Within MACE-MPA-0 (machine-learned potential), the Li-Co-Al compound LiCoAl2 [Fm-3m, #225] is found to have a bulk modulus B of 105 GPa.
TaSF2 [P4/mmm] was studied in PET-MAD-S 1.6 (machine-learned potential), where its bulk modulus B equals 111 GPa.
Within PBEsol+D3, magnesium zinc oxide (Mg2Zn3O5) [R3m, #160] is found to have a bulk modulus B of 141 GPa.
When GaN (P63mc) is measured, the bulk modulus is 204 GPa (wurtzite). wurtzite GaN was studied in PET-OMAD-S (machine-learned potential), where its bulk modulus B equals 182 GPa.
Ga6N5P [P3m1, #156] was studied in PET-OMat-S (machine-learned potential), where its bulk modulus B equals 135 GPa.
Within MACE-MPA-0+D3(BJ) (machine-learned potential), MgZn4O5 [R3m] is found to have a bulk modulus B of 136 GPa.
Within SevenNet-0 (machine-learned potential), cadmium manganese titanium oxide (CdMnTi2O6) [R3, #146] is found to have a bulk modulus B of 148 GPa.
Within PET-OMAD-S (machine-learned potential), Ruddlesden-Popper Sr2HfO4 (at 4 GPa) is found to have a bulk modulus B of 147 GPa.
calcium zirconium nickel germanide (CaZrNi4Ge4) [C2/m, #12] was studied in PET-OMat-S (machine-learned potential), where its bulk modulus B equals 121 GPa.
Within LDA, scandium indium nitride (Sc3InN4) [Pm-3m, #221] is found to have a bulk modulus B of 218 GPa.
Within PET-OMAD-S (machine-learned potential), gallium indium antimonide (GaInSb2) [P3m1, #156] is found to have a bulk modulus B of 44 GPa.
Cd2ZnSe3 [I-4m2] was studied in SevenNet-l3i5 (machine-learned potential), where its bulk modulus B equals 48 GPa.
Within MACE-MPA-0 (machine-learned potential), vanadium nickel gallium silicide (V4Ni4GaSi3) [P-43m, #215] is found to have a bulk modulus B of 152 GPa.
Within EAM (force field), the Ti-Mo compound TiMo [Pm-3m, #221] is found to have a bulk modulus B of 178 GPa.
AgPd2Sn [Pmm2] was studied in MACE-MPA-0 (machine-learned potential), where its bulk modulus B equals 106 GPa.
Experimentally, ZnTe (F-43m) has a bulk modulus of 51 GPa (cubic ZnS type, mean cation polyhedral modulus, equals crystal's by symmetry). zinc blende ZnTe was studied in GGA-PBE, where its bulk modulus B equals 44 GPa.